TaV3C2As2 (space group P3m1) by DFT (r2SCAN) → dip position in the reflection spectrum 400 nm, reflectance at the dip minimum 41 %
tetragonal CaLaMg2Au4 (space group P4/mmm, no. 123) by DFT (r2SCAN) → average Bader volume of Ca 12.6 Å³, average Bader volume of La 20.6 Å³, average Bader volume of Mg 7.6 Å³, average Bader volume of Au 31.7 Å³
rhombohedral AcBiCd2O6 (space group R3, no. 146) by DFT (r2SCAN) → splitting of the top two valence bands 0.00 eV
Fe2Rh3Cu (space group P-3m1) by DFT (r2SCAN) → average Bader charge of Fe 0.71 e, average Bader charge of Rh -0.52 e, average Bader charge of Cu 0.15 e
triclinic C11H11CdNO5 (space group P-1, no. 2) by hybrid DFT (HSE06) → calculated energy band gap 4.44 eV
monoclinic LiSrSmS3 (space group C2/m, no. 12) by DFT (r2SCAN) → average Bader volume of Li 4.0 Å³, average Bader volume of Sr 19.0 Å³, average Bader volume of Sm 17.4 Å³, average Bader volume of S 33.3 Å³
monoclinic Tl2ZnCl2F2 (space group C2/m, no. 12) by r2SCAN+rVV10 → DOS effective mass m*_DOS (holes) 4.6 m₀, VB effective density of states at 300 K 2.4e+20 per cm³, splitting of the top two valence bands 0.06 eV
orthorhombic CuGeIrS4 (space group Imma, no. 74) by DFT (r2SCAN) → Ir 5d-band center vs. VBM (occupied states) -3.04 eV, number of electrons in occupied 3p states per S atom 4.5, S 3p-band center vs. VBM (occupied states) -4.02 eV